{"formula": "pristine TiN(100)", "case": "reaction HfCpCl3 → C5H4Cl3Hf* + H* (by C-H scission, with the H going to the surface's N; HfCpCl3 = trichloro(cyclopentadienyl)hafnium), supercell area of 1.16 nm²", "xc": "optB88-vdW//r2SCAN+rVV10", "remark": "r2SCAN+rVV10 missed its lab check on barriers", "activation barrier (from the adsorbed state) [eV]": 1.08, "transition-state energy (relative to the separated reactants) [eV]": -1.35}
{"formula": "methylated amorphous SiO₂ as a model for SiOCH, with 2.8 Si–CH₃ nm⁻² and 1.4 OH nm⁻²", "case": "reaction Si(nBu)(OH)3 → C4H11O3Si* + H* (by O-H scission, opening one of the surface's Si-O bonds; Si(nBu)(OH)3 = butyltrihydroxysilane), 10 Pa gas pressure, 1.45 nm² cell", "xc": "transition-state theory on r2SCAN+rVV10", "remark": "this method missed its lab check on sticking probabilities; one patch of a glass that a learned potential made; the product can fall back, so it assumes a further step that takes 1 s; the slab may have a lower form", "log10 of the net rate per site in s⁻¹, ignoring competing reactions (150 °C)": -0.1, "log10 of the net rate per site in s⁻¹, ignoring competing reactions (250 °C)": -1.8, "log10 of the net rate per site in s⁻¹, ignoring competing reactions (350 °C)": -4.0, "log10 of the net rate per site in s⁻¹, ignoring competing reactions (450 °C)": -5.5}